DFT results

formula & symmetry & theory & volume magnetization μ$_{0M}$ [T] & P(E$_{F}$) [%] \\
\hline
YVGe & P4/nmm & DFT (r2SCAN) & 0.13 & 39 \\